Computed values

* breyite (calcium metasilicate) (space group P1̄): GGA-PBEsol unit-cell parameter a 6.641 Å, b-axis length 6.685 Å, cell length c 9.259 Å
* Pb₅S₄Te (space group Immm): r²SCAN unit-cell parameter a 4.295 Å, b-axis length 6.130 Å, cell length c 21.51 Å
* brownmillerite-type Sr₂In₂O₅, Ti_In (6-fold site), 1 in 8: r²SCAN unit-cell parameter a 16.04 Å, b-axis length 5.968 Å, cell length c 5.768 Å, average distance from the impurity site to the 6 nearest atoms 1.991 Å, relative change in mean atomic volume -1.709 %
* La₂YScO₆ (space group R3), Ti_La (site 2 of 2), 1 in 6: r²SCAN unit-cell parameter a 5.838 Å, cell length c 14.63 Å, average distance from the impurity site to the 6 nearest atoms 2.125 Å, relative change in mean atomic volume -4.982 %